First-principles data

hexagonal La2O3 (space group P-3m1), F on O's site next to a vacancy of O, charge -3, spin 1, on the O site with 6 La at a mean 2.73 Å and the O site with 4 La at a mean 2.39 Å, about C1 symmetry, nucleus: La with 6 O at 2.41 to 2.94 Å, 3.71 Å from the atom with the most spin by r2SCAN on HSE06 geometries (remark: hardly checked against measurements for such a metal; the ground state is unsure; the orbital term is left out, and may be large; the isotropic part lacks core polarization) => ¹³⁹La Fermi contact hyperfine coupling -14.9 MHz, anisotropic ¹³⁹La hyperfine coupling constant b (A∥ = a + 2b) -3.21 MHz
ordered Hf0.5Zr0.5O2 (space group Pc), complex of a tantalum-on-hafnium substitution and a magnesium-on-hafnium substitution, polar orthorhombic phase, Hf and Zr in alternate (001) planes, charge -2, spin 1/2, about C1 symmetry, nucleus: O with 1 Ta at 2.05 Å, 1 Zr at 2.13 Å and 1 Hf at 2.16 Å, 2.05 Å from the atom with the most spin by PBEsol on HSE06 geometries => isotropic hyperfine interaction with the oxygen-17 nucleus 4.11 MHz, uniaxial hyperfine constant b of the oxygen-17 nucleus (A∥ = a + 2b) -2.43 MHz, C_Q(¹⁷O) 2.21 MHz, atomic spin population (Voronoi partitioning) 0.035 electrons
rutile GeO2, complex of a nitrogen-on-oxygen substitution and an arsenic-on-germanium substitution, charge +1, spin 1/2, about Cs symmetry, nucleus: O with 1 As at 1.86 Å and 2 Ge at 1.93 Å, 2.63 Å from the atom with the most spin, mean of 2 alike by DD-PBE0 on HSE06 geometries => isotropic hyperfine interaction with the oxygen-17 nucleus -6.75 MHz, uniaxial hyperfine constant b of the oxygen-17 nucleus (A∥ = a + 2b) -4.57 MHz, C_Q(¹⁷O) 8.50 MHz, atomic spin population (Voronoi partitioning) 0.023 electrons
otherwise clean Si(111)-2×2 with adatoms, band of the bend of GeH bonded to three Si (mixed with the bend of SiH bonded to four Si; 2 modes per cell) at the reacting site before the step H* + H* → H2(g) (at an adatom and the nearest rest atom (Si-H and Ge-H)), 1.5 nm² surface cell by r2SCAN+rVV10 => fraction of the band's vibrational character from the assigned motion 76 %